Calculated properties

| compound | space group | method | volume per atom [Å^3/atom] |
|---|---|---|---|
| NaPb<sub>2</sub>IO<sub>6</sub> | Fm-3m, No. 225 | DFT (r2SCAN) | 14 |
| Cs2Co3F8 | C2/m | r²SCAN+U | 18 |
| La2YIn | P4/mmm | DFT (r2SCAN) | 31 |
| Zr3RhIr2Zn3 | P-62m | DFT (r2SCAN) | 17 |